Task: estimate the optB88-vdW//rev-vdW-DF2 result for decomposition of adsorbed RhCl(CO) to adsorbed RhCl and adsorbed CO on Rh(211) with 15.0 preadsorbed O atoms per nm² (supercell area of 1.07 nm²) (remark: the same calculation in rev-vdW-DF2 missed its lab check on clean surfaces' barriers; the surface itself rearranges; the layer rearranges into a higher form than its reference, and a lower one may exist; the search may have missed a lower arrangement of the layer).
Answer: barrier height from the adsorbed reactant to the transition state 2.22 eV

Task: estimate the r2SCAN result for palladium diffusion by exchange with a vacancy in hexagonal N1 Nb1 in P-6m2, No. 187 (substitutional on the Nb site, paired with V_Nb) (remark: not checked against measurements).
Answer: solute–vacancy binding energy (positive = attractive) 0.19 eV

Task: estimate the r2SCAN+rVV10 result for the clean m-WO3(001) surface with an adsorbed Rh_6 cluster (best structure from the search, no reaction with the substrate) (remark: this method missed its lab check; may include a change of the surface itself; the program warned about an electronic state).
Answer: energy required to detach a single atom from the cluster onto the bare surface as an isolated adatom 0.91 eV

Task: estimate the PBEsol on rescaled r2SCAN geometries result for an extra O atom in amorphous Mo2C (in one cell, at the most stable site, with nearby atoms Mo 2.05, Mo 2.06, Mo 2.10, Mo 2.11 Å away, without zero-point energy) (remark: not checked against measurements; a most stable site has a host atom moved to another place, and a lower one may have been missed; a learned potential made the glass).
Answer: energy of solution per solute atom at the most favorable site with respect to gas-phase triplet O2 -2.53 eV

Task: estimate the LAK ΔSCF on r2SCAN geometries result for the metal atom (of those within 4 Å) whose 1s level changes most at an O vacancy (charge +2) in amorphous phase of In-Ga-Zn-O with 1:4:1 cation stoichiometry (remark: not checked against measurements; a learned potential made the glass; some sites include a lasting rearrangement of the glass).
Answer: site-to-site variation (1σ) in the In 3d core-level shift across the 5 sites where the atom in question is In 0.31 eV

Task: estimate the LAK ΔSCF on r2SCAN geometries result for an O atom (bonded to 3 Hf at 2.08 to 2.16 Å and 1 Ti at 2.23 Å; 2.9 Å from the defect's centre; 2.2 Å into the monoclinic HfO2(010) from the electrode's outer plane) at an O vacancy (2.2 Å into the monoclinic HfO2(010) from the electrode's outer plane) in a stack of monoclinic HfO2(010) between TiN(001) electrodes (remark: atoms' shifts narrowly missed their lab check; one small model of the interface; the stack has a lower, rebuilt form; the shift's zero is unsure by a few tenths of an eV).
Answer: BE(O 1s) − mean BE(O 1s in defect-free monoclinic HfO2(010), 3–5.5 Å from the metal) 0.20 eV

Task: estimate the HISS result for O-deficient site (V_O) with added N close to the a-SiO2/a-InGaZnO4 interface (z = 2.2 Å into amorphous InGaZnO4, with z = 0 at interface 2) (remark: one site in one model; the defect moves or rebonds away from this site; an unsure charge correction; a lower structure may be missing; includes a wider rearrangement of the stack; not checked against measurements).
Answer: energy released on binding a free N atom, with the defect in charge state +2 both before and after 2.05 eV

Task: estimate the DD-PBE0 on HSE06 geometries result for a silicon–strontium defect pair (SiLa–SrLa) in hexagonal La2O3 (charge +1, spin 1/2, about C1 symmetry, nucleus: La with 7 O at 2.35 to 2.70 Å, 2.7 Å from the atom with the most spin) (remark: a lower, rearranged state exists).
Answer: net spin within the atom's Voronoi cell -0.004 electrons

Task: estimate the PBEsol on HSE06 geometries result for a gold–selenium defect pair (AuSi–SeSi) in Si (charge +2, spin 1/2, about Cs symmetry, nucleus: Si with 4 Si at 2.35 to 2.36 Å, 3.76 Å from the atom with the most spin, mean of 2 alike).
Answer: net spin within the atom's Voronoi cell 0.030 electrons

Q: What does HSE06 on r2SCAN geometries give for a Ga atom (bonded to 5 O; 2.59 Å from the defect) at interstitial H (charge -1; as a hydroxyl; nearest metals Ga at 2.5 Å, Ga at 2.6 Å, Ga at 2.6 Å, In at 2.8 Å and In at 2.8 Å) in amorphous In-Ga-Zn oxide (In:Ga:Zn = 3:2:1) (remark: such values missed their lab check; a learned potential made the glass; it may ionize in a larger cell; metals trap two of the electrons, and in HSE06 such forms are almost never as stable as charge +1; includes a lasting rearrangement of the glass)?
A: The nuclear quadrupole coupling constant C_Q of ⁷¹Ga is 21.9 MHz.

Q: What does r2SCAN ΔSCF on r2SCAN+rVV10 geometries give for an I atom (bonded to Ge of the surface) of reacted HI (split into I (on Ge) and H (on Ge)) on bare Ge(100), with buckled dimers (p(2×2)) (coverage 0.78 per nm²) (remark: not checked against measurements; other products may be lower)?
A: The I 3d5/2 binding energy minus that of I bonded to H in gaseous HI is -3.59 eV, the initial-state contribution to the iodine 3d5/2 chemical shift from iodine bonded to hydrogen in HI vapour is -0.61 eV and the final-state term of ΔBE(I 3d5/2) vs. gas-phase HI (reference I bonded to H) is -2.98 eV.

Q: What does HISS give for P on In's site in zinc-blende InP in F-43m (net spin 1 μB at charge +1 and 0 μB at charge 0, in a metastable form at charge 0) (remark: such values missed their lab check)?
A: The lattice relaxation energy in charge state +1, starting from the relaxed structure of charge state 0 is 0.25 eV, the Huang-Rhys parameter for charge state +1, from the relaxed geometry of charge state 0 is 17, the effective phonon frequency ħΩ for charge state +1 in the +1/0 configuration coordinate diagram is 13 meV, the lattice relaxation energy in charge state 0, starting from the relaxed structure of charge state +1 is 0.25 eV, the Huang-Rhys parameter for charge state 0, from the relaxed geometry of charge state +1 is 16 and the effective phonon frequency ħΩ for charge state 0 in the +1/0 configuration coordinate diagram is 14 meV.

Q: What does HSE06 (partly with r2SCAN force constants) + T-matrix and Boltzmann transport give for interstitial Cl in zinc-blende BP in F-43m (charge +1, no free-carrier scattering) (remark: the same calculation in r2SCAN missed its lab check on dopants that give free carriers; from a small supercell, whose images affect the defect strongly)?
A: The κ_lat(300 K) at a defect concentration of 1×10¹⁷ cm⁻³ is 533 W/(m K), the κ_lat(300 K) at a defect concentration of 1×10¹⁸ cm⁻³ is 514 W/(m K), the phonon thermal conductivity at 300 K and a defect density of 1 × 10¹⁹ cm⁻³ is 415 W/(m K), the lattice thermal conductivity (LTC) with 1 × 10^20 defects/cm^3 at T = 300 K is 208 W/(m K) and the lattice thermal conductivity κ_L (300 K, 1e21 defects/cm³) is 73.2 W/(m K).

Task: estimate the PBE0-D3(BJ)//ωB97X-D3(BJ) result for the gas-phase Hf(CH3)3I···Al(CH3)3 adduct formed prior to ligand exchange to Hf(CH3)4 and Al(CH3)2I (2S+1 = 1) (remark: not checked against measurements).
Answer: enthalpy relative to the separated reactants at 298 K -72.5 kJ mol⁻¹

Q: What does HSE06 give for a copper atom occupying a lead lattice site (CuPb) in rock salt PbS (remark: this method missed its lab check)?
A: The most positive stable charge state is 0.00 e and the lower end of the stable charge-state range is -1 e.

Task: estimate the HSE06 result for P on Ga's site in zinc-blende GaP in F-43m (charge +1, spin 1/2, about C3v symmetry, nucleus: Ga with 4 P at 2.34 to 2.36 Å, 2.34 Å from the atom with the most spin, mean of 3 alike) (remark: the isotropic part lacks core polarization).
Answer: isotropic hyperfine parameter a(⁶⁹Ga) -33.1 MHz and axial hyperfine coupling constant b of ⁶⁹Ga (with A∥ = a + 2b) 1.64 MHz